First-principles data

Within GGA-PBEsol, NSnTi3 (space group P4/mmm) is found to have a volume of 14 Å³/atom. Fe2GaTi (space group Fm-3m) was studied in r2SCAN+DMFT at 600 K with a fixed double counting, paramagnetic, where its paramagnet's gap by DMFT equals 0.0 eV, its largest instantaneous local moment along one axis by DMFT equals 1.78 μB and its paramagnet's largest lasting local moment along one axis by DMFT equals 0.45 μB. Within r2SCAN+U, Li2Fe2Si4O11 (space group P-1) is found to have a volume of 11 Å³/atom. LiMgAlF6 (space group P321) was studied in r2SCAN+rVV10, where its volume equals 10 Å³/atom. Bi2Pb5S8 (space group C2/m) was studied in r2SCAN+rVV10, where its density equals 7.23 g/cm³, its energy above competing phases equals 13 meV/atom and its cohesive energy equals 3.58 eV/atom. Within r2SCAN+DMFT at 600 K with U = 8 eV, paramagnetic, Cu3Ni4O12Zr (space group Im-3) (u: 8.0, double counting: following, bands: r2scan, kelvin: 600) is found to have a paramagnet's gap by DMFT of 0.0 eV, a paramagnet's largest lasting local moment along one axis by DMFT of 0.48 μB and a largest instantaneous local moment along one axis by DMFT of 1.26 μB. Within r2SCAN+rVV10, O3Ru (space group P6322) is found to have a net moment of 0.0 μB/atom. Within r2SCAN+U, AcVO4 (space group P21/c) is found to have an energy of formation of -3.2 eV/atom. Within r²SCAN, AlCdSbSe (space group R3m) is found to have a bulk modulus of 53 GPa. Within r²SCAN, HfO4W (space group P2/c) is found to have a calculated band gap of 0.2 eV. Within PBEsol+DMFT at 600 K with a fixed double counting, paramagnetic, AgCr2S4 (space group Fd-3m) is found to have a paramagnet's gap by DMFT of 0.0 eV, a largest instantaneous local moment along one axis by DMFT of 3.25 μB and a paramagnet's largest lasting local moment along one axis by DMFT of 2.99 μB. Within r2SCAN+rVV10, vacancy-ordered double perovskite Cl6Cs2Sn is found to have a bulk modulus of 16 GPa. Within r2SCAN+D4, the (-111) surface of P4S10 (space group P-1) is found to have a surface energy of 0.1 J/m2. The (21-30) surface of LaZrTa3O11 (space group P6322) was studied in r²SCAN, where its surface energy equals 1.2 J/m2. tetragonal Na3PS4 (space group P-421c) was studied in r²SCAN, where its net moment equals 0.0 μB/atom. Within r²SCAN, Cu2GeHgS3Se (space group Cm) is found to have a volume of 21 Å³/atom.